When a neutral $\mathrm{V_{Cu}}$ center in barium copper bismuth telluride BaCuBiTe$_{3}$ in P$\bar{1}$, #2 (36-atom supercell, referenced to the pure elements) is calculated with PET-OMat-S+D3(BJ) (machine-learned potential), the ΔE$_{f}$ is 0.18 eV.
When a neutral $\mathrm{S_{Se}}$ center (site 1 of 3) in Sc$_{4}$SSe$_{5}$ in C2/m, #12 (30-atom supercell, referenced to the pure elements) is calculated with PET-OMAD-S (machine-learned potential), the ΔE$_{f}$ is -0.38 eV.
When a neutral Se vacancy (site 1 of 3) in TiPtSe3Te in P3m1 (24-atom cell, from the pure elements) is calculated with MACE-MPA-0 (machine-learned potential) (remark: doubtful: it includes the strain energy of another functional's geometry), the ΔE$_{f}$ is 1.90 eV.
When a neutral $\mathrm{V_{Sr}}$ center in strontium hafnium tin oxide Sr$_{2}$HfSnO$_{6}$ in P2$_{1}$/c, #14 (40-atom supercell, referenced to the pure elements) is calculated with DFT-r2SCAN, the ΔE$_{f}$ is 9.97 eV.
When a neutral $\mathrm{V_{Co}}$ center in molybdenum cobalt phosphide MoCoP in Pnma, #62 (24-atom supercell, referenced to the pure elements) is calculated with r2SCAN+rVV10, the ΔE$_{f}$ is 1.25 eV.
When a neutral $\mathrm{V_{Na}}$ center in sodium lithium niobium selenide NaLiNb$_{2}$Se$_{4}$ in P$\bar{3}$m1, #164 (32-atom supercell, referenced to the pure elements) is calculated with DFT-r2SCAN, the ΔE$_{f}$ is 1.24 eV.
We ran DFT-r2SCAN on a neutral Si-on-Cu antisite in ZrTiCu2Si4 in P4mm (32-atom cell, from the pure elements) and found that its ΔE$_{f}$ is 0.06 eV.
When a neutral $\mathrm{As_{Al}}$ center (site 1 of 3) in Ga$_{4}$Al$_{3}$P$_{4}$As$_{3}$ in Imm2, #44 (28-atom supercell, referenced to the pure elements) is calculated with DFT-HSE06 (remark: doubtful: it includes the strain energy of another functional's geometry), the ΔE$_{f}$ is 3.18 eV.
When a neutral Cu-on-Al antisite (next to 2 Al, 4 Cu and 6 Ta) in Ta3WCu4Al4 in Cm (36-atom cell, from the pure elements) is calculated with r2SCAN+SOC (remark: doubtful: it includes the strain energy of another functional's geometry), the ΔE$_{f}$ is 1.10 eV.
We ran vdW-DF-C09 on a neutral H interstitial in NbWMo2C2 in P21 (24-atom cell, from the pure elements) (remark: doubtful: it includes the strain energy of another functional's geometry) and found that its ΔE$_{f}$ is -0.14 eV.
When a neutral $\mathrm{V_{O}}$ center (next to 3 Ga) in ZnGa$_{2}$GeO$_{6}$ in P$\bar{3}$m1, #164 (40-atom supercell, referenced to the pure elements) is calculated with DFT-HSE06 (remark: doubtful: it includes the strain energy of another functional's geometry), the ΔE$_{f}$ is 4.42 eV.
We ran DFT-r2SCAN on a neutral H interstitial in TaNb2Mo5 in I4/mmm (32-atom cell, from the pure elements) and found that its ΔE$_{f}$ is -0.03 eV.
When a neutral Ge vacancy (site 4 of 7) in SnGe7Se3Te5 in Pm (32-atom cell, from the pure elements) is calculated with vdW-DF-cx (remark: doubtful: it includes the strain energy of another functional's geometry), the ΔE$_{f}$ is 0.81 eV.
When a neutral $\mathrm{C_{i}}$ center in Sc-Ni-In compound Sc$_{2}$NiIn in P4/mmm, #123 (32-atom supercell, referenced to the pure elements) is calculated with PET-OMAD-S (machine-learned potential), the ΔE$_{f}$ is -0.56 eV.
We ran SevenNet-l3i5 (machine-learned potential) on a neutral $\mathrm{V_{Ir}}$ center (site 3 of 4) in Nb-Cr-Ir compound Nb$_{2}$CrIr$_{9}$ in P4/mmm, #123 (48-atom supercell, referenced to the pure elements) and found that its ΔE$_{f}$ is 2.18 eV.
When a neutral $\mathrm{V_{Pb}}$ center (site 3 of 4) in Pb$_{8}$S$_{4}$SeTe$_{3}$ in P$\bar{1}$, #2 (32-atom supercell, referenced to the pure elements) is calculated with DFT-HSE06 (remark: doubtful: it includes the strain energy of another functional's geometry), the ΔE$_{f}$ is 2.50 eV.
We ran DFT-PBEsol on a neutral Ar interstitial in Sr2PdCu4Sb3 in P-4m2 (30-atom cell, from the pure elements) and found that its ΔE$_{f}$ is 4.12 eV.
When a neutral $\mathrm{V_{Al}}$ center in strontium aluminum telluride SrAl$_{2}$Te$_{4}$ in Cccm, #66 (28-atom supercell, referenced to the pure elements) is calculated with r2SCAN+D3(BJ), the ΔE$_{f}$ is 3.18 eV.
We ran DFT (LDA) on a neutral $\mathrm{Al_{Cu}}$ center (next to 8 Al, 3 Cu and 3 Ni) in Co-Ni-Cu-Al compound CoNi$_{2}$Cu$_{3}$Al$_{6}$ in Cmmm, #65 (24-atom supercell, referenced to the pure elements) (remark: doubtful: it includes the strain energy of another functional's geometry) and found that its ΔE$_{f}$ is 0.97 eV.
We ran DFT-HSE06 on a neutral $\mathrm{Sc_{Si}}$ center (next to 6 Sc and 3 Zr) in scandium zirconium silicide ScZrSi in P$\bar{6}$2m, #189 (27-atom supercell, referenced to the pure elements) (remark: doubtful: it includes the strain energy of another functional's geometry) and found that its ΔE$_{f}$ is 3.96 eV.
When a neutral Te-on-Se antisite (site 3 of 6) in NbW3Se6Te2 in Pm (24-atom cell, from the pure elements) is calculated with r2SCAN+rVV10, the ΔE$_{f}$ is 0.72 eV.
We ran DFT-HSE06 on a neutral $\mathrm{C_{i}}$ center in titanium silicide Ti$_{5}$Si$_{3}$ in I4/mcm, #140 (supercell size: 32 atoms, chemical potential limit: Si-rich) (remark: doubtful: it includes the strain energy of another functional's geometry) and found that its ΔE$_{f}$ is 0.03 eV.
When a neutral $\mathrm{Li_{Na}}$ center in NaLiH$_{2}$S$_{2}$ in C2, #5 (24-atom supercell, referenced to the pure elements) is calculated with r2SCAN+D4 (remark: doubtful: it includes the strain energy of another functional's geometry), the ΔE$_{f}$ is -0.02 eV.
We ran HSE06+D3(BJ) on a neutral $\mathrm{Se_{i}}$ center in Hf$_{3}$ZrSe$_{6}$Te$_{2}$ in P2/m, #10 (24-atom supercell, referenced to the pure elements) (remark: doubtful: it includes the strain energy of another functional's geometry) and found that its ΔE$_{f}$ is 1.23 eV.